- the aqueous cleavage of the Si-N bond of Si(NHSiH3)(OH)2-NHSiH3 (a cluster model of silicon nitride) by F⁻ with NH4⁺, 3 further explicit waters, etchant at 1 mol/L, its parts already together, associative path: ωB97M-V/SMD//B3LYP-D4 (remark: this method missed its lab check) reactant-complex free energy at 25 °C, referenced to the free reactants 20.1 kJ/mol, activation free energy from the separated reactants to the first transition state (Si–F bond formation) at 25 °C 40.3 kJ/mol, free energy of intermediate 1 (adduct) at 25 °C with respect to the separated reactants 26.0 kJ/mol, G_rel of the 2nd TS (H transfer, 25 °C, reference: reactants at infinite separation) 41.6 kJ/mol, G_rel of intermediate 2 (adduct, 25 °C, reference: reactants at infinite separation) 18.1 kJ/mol, free energy of the third transition state (Si-N bond breaking) with respect to the isolated reactants at 25 °C 23.0 kJ/mol
- Aurivillius-phase SrBi2Ta2O9 (space group No. 36), carbon-for-bismuth substitution (C(Bi)): DD-RSH-CAM shortest C–O bond length, q = +1 1.24 Å, carbon displacement from the lattice site in the +1 charge state 1.67 Å, shortest C–O bond length, q = -1 1.13 Å, carbon displacement from the lattice site in the -1 charge state 0.25 Å
- amorphous In-Ga oxide (In:Ga = 1:1), In atom (bonded to 5 O; 3.61 Å from the defect) at interstitial H (charge -1; as H on metal; nearest metals Ga at 1.7 Å, In at 1.8 Å, Ga at 2.7 Å, In at 3.1 Å and Ga at 3.3 Å): HSE06 on r²SCAN geometries (remark: such values missed their lab check, which had only other elements; a learned potential made the glass; usually not the lowest form at this charge; includes a lasting rearrangement of the glass) quadrupole coupling constant C_Q of ¹¹⁵In -252 MHz
- one Sc atom on free-standing monolayer 1T-PtSe2 with one Pt vacancy: r²SCAN+rVV10 (remark: this method missed its lab check; may not be converged; the atom pulls one of the sheet's from its place; a much deeper state that heals the lattice may be missing) binding strength at the deepest site, measured from the isolated atom (positive if bound) 10.29 eV, ΔE at the most stable site vs. bulk Sc -6.09 eV, ΔE_min (ref. adatom on pristine sheet) -5.83 eV
- aqueous-phase reaction of HF, aided by H3O⁺, with the silicon nitride model compound Si(OH)2F-NHSiH3 to break the Si–N bond, 3 extra explicit H2O, [preassociated etchant] = 1 M, associative mechanism: PBE0-D3(BJ)/SMD//B3LYP-D4 (remark: this method missed its lab check) reactant-complex free energy at 25 °C, referenced to the free reactants 22.8 kJ/mol
- O interstitial near the interface between HfO2/SiO2 and Si0.75Ge0.25(001) strained to Si, a-SiO2, 0.9 Å from interface 1 = upper Si0.75Ge0.25(001) surface in contact with SiO2, 2-fold Si-bonded in the 0 state, 2-fold in the -2 state: HSE06 (remark: one site in one model; a metastable level; its rebonding leaves an atom further out short of a bond; the defect moves or rebonds away from this site; not converged with the cell's size; this method missed its lab check) (0/-1) charge transition level above the VBM of Si0.75Ge0.25 0.55 eV, energy from the 0/-1 defect transition level up to the Si0.75Ge0.25 CBM 0.36 eV, Fermi level above the amorphous SiO2 VBM at which charge states 0 and -1 have equal formation energy 4.71 eV, E_CBM(a-SiO2) − ε(0/-1) 2.76 eV, Fermi level above the amorphous HfO2 VBM at which charge states 0 and -1 have equal formation energy 4.01 eV, E_CBM(a-HfO2) − ε(0/-1) 1.55 eV
- hydroxylated hexagonal La2O3(0001), with 10.0 OH per nm², band of the O-H stretch of weakly hydrogen-bonded OH bonded to two La (mixed with the O-H stretch of OH bonded to three La; one mode per cell), 1.2 nm² cell: r²SCAN+rVV10 (remark: one of several forms of this termination) mean bond length ⟨r⟩ of the stretching bonds 0.962 Å, k_∥ (Cartesian, interatomic, along the bond) 49.5 eV/Å², H···O hydrogen-bond length 2.56 Å
- β-Ga2O3, oxygen–germanium defect pair (O(i)–Ge(Ga)), charge 0, spin 1/2, on the Ga site with 4 O at a mean 1.84 Å, about C1 symmetry, nucleus: Ga with 4 O at 1.83 to 1.86 Å, 2.64 Å from the atom with the most spin: r²SCAN on HSE06 geometries (remark: this charge is never the stable one; the isotropic part lacks core polarization; in a test radical the isotropic part was over 25% off the all-electron value) gallium-69 contact hyperfine constant -39.4 MHz, axial hyperfine coupling constant b of ⁶⁹Ga (with A∥ = a + 2b) -0.85 MHz